Relaxed structures from a DFT study of atomic H adsorbed on Si-terminated Mo3Si(110) precovered with 17.7 Si per nm²

They can include metastable forms and reference structures, such as a clean host or a free molecule. Learned potentials proposed many of the starting structures, and made any amorphous part.

A slab (HMo48Si48), relaxed in rev-vdW-DF2 with the first 32 atoms held:
97
Lattice="11.9807 0 0 -3.9936 11.2955 0 0 0 25" pbc="T T F"
Si 5.99 0 6
Si 9.984 1.412 6
Si 1.997 2.824 6
Si 5.99 4.236 6
Si -1.997 5.648 6
Si 1.997 7.06 6
Si 5.99 8.472 6
Si -1.997 9.884 6
Mo 0.499 0.706 6.865
Mo 3.494 0.706 6.865
Mo -0.499 3.53 6.865
Mo 8.486 3.53 6.865
Mo 4.493 6.354 6.865
Mo 7.488 6.354 6.865
Mo 0.499 9.178 6.865
Mo 3.494 9.178 6.865
Mo 7.987 0.706 7.729
Mo 5.99 2.118 7.729
Mo 3.994 3.53 7.729
Mo 1.997 4.942 7.729
Mo 0 6.354 7.729
Mo -1.997 7.766 7.729
Mo 7.987 9.178 7.729
Mo 5.99 10.589 7.729
Mo 1.498 2.118 8.594
Mo 10.483 2.118 8.594
Mo 6.489 4.942 8.594
Mo 9.485 4.942 8.594
Mo 2.496 7.766 8.594
Mo 5.491 7.766 8.594
Mo -1.498 10.589 8.594
Mo 1.498 10.589 8.594
Si -0.012 4.222 9.448
Si 3.99 9.857 9.449
Si 0.004 0.011 9.464
Si 3.973 1.401 9.459
Si 8.001 2.846 9.465
Si 4.01 5.657 9.461
Si 7.97 7.041 9.473
Si 0.011 8.492 9.457
Mo 9.458 0.654 10.296
Mo 6.529 0.753 10.278
Mo 5.462 3.479 10.284
Mo 2.528 3.577 10.302
Mo 1.459 6.287 10.269
Mo -1.466 6.418 10.292
Mo -2.551 9.133 10.29
Mo 6.524 9.207 10.317
Mo 1.972 0.695 11.202
Mo 0.003 2.14 11.176
Mo 10.006 3.561 11.178
Mo 8 4.951 11.211
Mo 6.001 6.348 11.231
Mo 3.988 7.733 11.19
Mo 2.004 9.19 11.168
Mo 0.007 10.612 11.176
Mo -0.437 7.854 12.11
Mo 4.443 10.447 12.109
Mo 4.409 2.051 12.167
Mo 7.585 2.149 12.169
Mo 0.474 4.867 12.193
Mo 3.537 5.022 12.179
Mo 8.434 7.739 12.212
Mo 7.524 10.682 12.218
Si 1.878 7.004 12.594
Si 6.093 0.125 12.709
Si 9.928 1.285 12.724
Si 2.02 2.912 12.735
Si 5.907 4.093 12.712
Si -1.893 5.771 12.668
Si -1.991 9.768 12.659
Si 6.067 8.513 12.767
Si 0.742 9.644 13.481
Si 3.233 0.449 13.594
Si 0.571 1.145 13.632
Si -0.919 3.185 13.592
Si 7.265 5.872 13.593
Si 3.283 8.845 13.6
Si 8.666 3.798 13.671
Si 4.814 6.552 13.67
Si 8.058 0.583 14.333
Si 5.966 2.126 14.35
Si 3.861 3.537 14.398
Si 2.157 5.34 14.361
Si 5.937 10.435 14.356
Si 8.418 9.711 14.45
Si -1.689 6.39 14.911
Si -0.269 8.222 15.014
Si 8.079 7.478 15.091
Si 0.111 4.537 15.167
Si 2.023 7.59 15.245
Si 1.734 2.518 15.323
Si 6.009 4.375 15.331
Si 5.657 8.157 15.335
Si 1.936 11.164 15.292
Si -1.416 10.409 15.502
H 2.72 7.779 16.564

A slab (HMo48Si48), relaxed in rev-vdW-DF2 with the first 32 atoms held:
97
Lattice="11.9807 0 0 -3.9936 11.2955 0 0 0 25" pbc="T T F"
Si 5.99 0 6
Si 9.984 1.412 6
Si 1.997 2.824 6
Si 5.99 4.236 6
Si -1.997 5.648 6
Si 1.997 7.06 6
Si 5.99 8.472 6
Si -1.997 9.884 6
Mo 0.499 0.706 6.865
Mo 3.494 0.706 6.865
Mo -0.499 3.53 6.865
Mo 8.486 3.53 6.865
Mo 4.493 6.354 6.865
Mo 7.488 6.354 6.865
Mo 0.499 9.178 6.865
Mo 3.494 9.178 6.865
Mo 7.987 0.706 7.729
Mo 5.99 2.118 7.729
Mo 3.994 3.53 7.729
Mo 1.997 4.942 7.729
Mo 0 6.354 7.729
Mo -1.997 7.766 7.729
Mo 7.987 9.178 7.729
Mo 5.99 10.589 7.729
Mo 1.498 2.118 8.594
Mo 10.483 2.118 8.594
Mo 6.489 4.942 8.594
Mo 9.485 4.942 8.594
Mo 2.496 7.766 8.594
Mo 5.491 7.766 8.594
Mo -1.498 10.589 8.594
Mo 1.498 10.589 8.594
Si -0.003 4.238 9.447
Si 0.01 0.01 9.467
Si 3.971 1.395 9.466
Si 7.999 2.838 9.458
Si 4.008 5.658 9.455
Si 7.978 7.037 9.453
Si 0.011 8.489 9.461
Si 3.98 9.858 9.459
Mo 6.523 0.744 10.283
Mo 9.466 0.656 10.29
Mo 5.463 3.471 10.286
Mo 2.536 3.586 10.295
Mo 1.47 6.303 10.299
Mo -1.453 6.416 10.302
Mo -2.537 9.152 10.301
Mo 6.521 9.206 10.298
Mo 0.008 2.152 11.137
Mo 1.977 0.695 11.224
Mo 10.008 3.546 11.17
Mo 7.989 4.922 11.184
Mo 5.987 6.332 11.198
Mo 3.984 7.735 11.189
Mo 1.975 9.171 11.205
Mo -0.017 10.59 11.175
Mo 8.406 7.659 12.074
Mo 4.454 10.439 12.101
Mo 4.429 2.038 12.164
Mo 7.591 2.138 12.163
Mo 0.482 4.873 12.191
Mo 3.561 5.026 12.189
Mo -0.504 7.857 12.162
Mo 7.525 10.715 12.182
Si 6.1 0.088 12.713
Si 9.935 1.305 12.716
Si 2.049 2.908 12.704
Si 5.937 4.099 12.717
Si -1.899 5.714 12.667
Si 1.853 7.043 12.681
Si 6.119 8.539 12.749
Si -2.122 9.735 12.754
Si 3.274 0.409 13.65
Si 0.533 1.219 13.617
Si -0.904 3.23 13.627
Si 7.301 5.891 13.601
Si 4.826 6.63 13.625
Si 3.261 8.875 13.583
Si 0.642 9.689 13.562
Si 8.662 3.782 13.686
Si 8.062 0.561 14.323
Si 5.963 2.083 14.347
Si 3.917 3.562 14.378
Si 2.199 5.407 14.36
Si 5.953 10.415 14.376
Si 8.16 7.873 14.712
Si -3.517 10.279 14.675
Si -1.762 6.672 14.766
Si 0.083 8.049 15.138
Si 1.721 2.744 15.185
Si 0.119 4.661 15.203
Si 6.072 4.339 15.321
Si 1.948 11.136 15.317
Si 5.795 8.091 15.357
Si 2.435 7.557 15.462
Si 2.13 0.428 15.781
H -0.53 9.014 16.137

A slab (HMo48Si48), relaxed in rev-vdW-DF2 with the first 32 atoms held:
97
Lattice="11.9807 0 0 -3.9936 11.2955 0 0 0 25" pbc="T T F"
Si 5.99 0 6
Si 9.984 1.412 6
Si 1.997 2.824 6
Si 5.99 4.236 6
Si -1.997 5.648 6
Si 1.997 7.06 6
Si 5.99 8.472 6
Si -1.997 9.884 6
Mo 0.499 0.706 6.865
Mo 3.494 0.706 6.865
Mo -0.499 3.53 6.865
Mo 8.486 3.53 6.865
Mo 4.493 6.354 6.865
Mo 7.488 6.354 6.865
Mo 0.499 9.178 6.865
Mo 3.494 9.178 6.865
Mo 7.987 0.706 7.729
Mo 5.99 2.118 7.729
Mo 3.994 3.53 7.729
Mo 1.997 4.942 7.729
Mo 0 6.354 7.729
Mo -1.997 7.766 7.729
Mo 7.987 9.178 7.729
Mo 5.99 10.589 7.729
Mo 1.498 2.118 8.594
Mo 10.483 2.118 8.594
Mo 6.489 4.942 8.594
Mo 9.485 4.942 8.594
Mo 2.496 7.766 8.594
Mo 5.491 7.766 8.594
Mo -1.498 10.589 8.594
Mo 1.498 10.589 8.594
Si 0.014 0.009 9.437
Si -0.011 4.23 9.44
Si 3.974 1.399 9.457
Si 7.998 2.85 9.455
Si 4.01 5.66 9.469
Si 7.984 7.049 9.48
Si 0.004 8.488 9.452
Si 3.988 9.864 9.468
Mo 6.522 0.75 10.279
Mo 9.453 0.66 10.289
Mo 5.462 3.483 10.282
Mo 2.526 3.582 10.307
Mo 1.47 6.294 10.285
Mo -1.454 6.419 10.299
Mo -2.523 9.125 10.323
Mo 6.525 9.204 10.3
Mo 0.019 2.145 11.143
Mo 1.988 0.699 11.177
Mo 10.004 3.524 11.162
Mo 7.997 4.954 11.207
Mo 6.004 6.353 11.229
Mo 3.979 7.744 11.196
Mo 1.967 9.166 11.156
Mo -0.008 10.596 11.191
Mo 7.604 10.707 12.044
Mo 4.408 2.078 12.142
Mo 7.58 2.176 12.128
Mo 4.485 10.438 12.147
Mo 0.496 4.846 12.172
Mo 3.555 5.033 12.179
Mo -0.471 7.839 12.16
Mo 8.444 7.738 12.255
Si -1.895 5.686 12.623
Si 6.121 0.14 12.713
Si 9.958 1.225 12.738
Si 2.014 2.86 12.741
Si 5.939 4.116 12.713
Si 1.891 6.994 12.679
Si 6.093 8.562 12.702
Si -2.03 9.793 12.786
Si 3.092 8.977 13.519
Si 0.715 9.665 13.512
Si 3.289 0.455 13.594
Si 0.472 1.124 13.639
Si -0.932 3.191 13.592
Si 8.645 3.822 13.673
Si 7.253 5.932 13.716
Si 4.842 6.509 13.7
Si 6.06 2.128 14.311
Si 2.105 5.18 14.334
Si 8.202 0.6 14.373
Si 3.915 3.506 14.379
Si 7.93 9.608 14.377
Si -1.547 6.756 14.628
Si 5.487 9.864 14.662
Si -0.035 4.681 15.135
Si 8.247 7.42 15.244
Si 2.097 7.462 15.229
Si 1.707 2.587 15.309
Si -0.158 8.468 15.305
Si -1.817 10.47 15.318
Si 1.984 11.185 15.265
Si 6.029 4.341 15.355
Si 4.378 7.926 15.6
H 5.042 7.368 16.833

A slab (Mo48Si48), relaxed in rev-vdW-DF2 with the first 32 atoms held:
96
Lattice="11.9807 0 0 -3.9936 11.2955 0 0 0 25" pbc="T T F"
Si 5.99 0 6
Si 9.984 1.412 6
Si 1.997 2.824 6
Si 5.99 4.236 6
Si -1.997 5.648 6
Si 1.997 7.06 6
Si 5.99 8.472 6
Si -1.997 9.884 6
Mo 0.499 0.706 6.865
Mo 3.494 0.706 6.865
Mo -0.499 3.53 6.865
Mo 8.486 3.53 6.865
Mo 4.493 6.354 6.865
Mo 7.488 6.354 6.865
Mo 0.499 9.178 6.865
Mo 3.494 9.178 6.865
Mo 7.987 0.706 7.729
Mo 5.99 2.118 7.729
Mo 3.994 3.53 7.729
Mo 1.997 4.942 7.729
Mo 0 6.354 7.729
Mo -1.997 7.766 7.729
Mo 7.987 9.178 7.729
Mo 5.99 10.589 7.729
Mo 1.498 2.118 8.594
Mo 10.483 2.118 8.594
Mo 6.489 4.942 8.594
Mo 9.485 4.942 8.594
Mo 2.496 7.766 8.594
Mo 5.491 7.766 8.594
Mo -1.498 10.589 8.594
Mo 1.498 10.589 8.594
Si -0.002 4.235 9.443
Si 0.014 0.011 9.467
Si 3.972 1.393 9.472
Si 7.995 2.836 9.462
Si 4.008 5.656 9.453
Si 7.978 7.039 9.455
Si 0.006 8.482 9.458
Si 3.984 9.861 9.452
Mo 6.519 0.741 10.297
Mo 9.463 0.658 10.289
Mo 5.461 3.467 10.296
Mo 2.54 3.585 10.296
Mo 1.47 6.303 10.294
Mo -1.459 6.406 10.299
Mo -2.531 9.148 10.305
Mo 6.522 9.211 10.298
Mo 0.016 2.148 11.127
Mo 1.989 0.687 11.237
Mo 10.012 3.545 11.17
Mo 7.995 4.921 11.188
Mo 5.998 6.331 11.2
Mo 3.992 7.73 11.181
Mo 1.988 9.161 11.178
Mo 0.002 10.575 11.178
Mo 8.405 7.667 12.087
Mo 4.442 10.451 12.098
Mo 4.422 2.031 12.183
Mo 7.583 2.138 12.176
Mo 0.472 4.858 12.165
Mo 3.551 5.038 12.187
Mo -0.469 7.87 12.174
Mo 7.517 10.73 12.183
Si 6.075 0.041 12.736
Si 9.933 1.326 12.709
Si 2.037 2.92 12.702
Si 5.93 4.104 12.722
Si -1.893 5.737 12.687
Si 1.842 7.047 12.665
Si 6.111 8.553 12.744
Si -2.118 9.748 12.76
Si 0.48 1.26 13.629
Si -0.929 3.281 13.641
Si 7.299 5.896 13.611
Si 4.81 6.649 13.628
Si 3.276 8.866 13.562
Si 3.164 0.49 13.698
Si 8.649 3.802 13.688
Si 0.464 9.816 13.685
Si 8.067 0.585 14.316
Si 5.965 2.071 14.36
Si 3.921 3.555 14.373
Si 2.274 5.434 14.395
Si 5.937 10.433 14.376
Si 0.279 7.77 14.736
Si 8.103 7.935 14.7
Si -3.54 10.329 14.677
Si -1.811 6.785 14.793
Si 1.687 2.81 15.177
Si 0.129 4.745 15.162
Si 6.066 4.335 15.325
Si 1.987 11.132 15.348
Si 5.757 8.123 15.364
Si 2.56 7.603 15.53
Si 2.034 0.508 15.829
